Computed values

## barite-type BaO₄Se
DD-r²SCANH with spin-orbit coupling results
excess of the least direct gap over the band gap by DD-r2SCANH: 0.03 eV

## LN-type O₃SnZn
Meep, on r²SCAN with the gap of HSE06 results
efficiency of a flat lens's zone at 532 nm: 26.9 %

## NiO₆RhTe (space group P4₂nm, tetragonal)
r²SCAN results
shear modulus: 100 GPa
Young's modulus: 260 GPa

## GaScTe₃ (space group Cmc2₁, orthorhombic)
perturbation theory (r²SCAN) results
electronic permittivity, as AMSET was given it: 9.9